DFT results

crystal	case	functional	remark	segregation energy from its most stable site in bulk Cu (negative if bound) (most stable site) [eV]
scandium-containing Σ = 3 (111)[1-10] symmetrical tilt (coherent twin) boundary in face-centred cubic Cu	1.51 solute atoms per nm²	DFT-PBEsol	the same calculation in r2SCAN missed its lab check; the solute's site lies off the boundary plane	0.05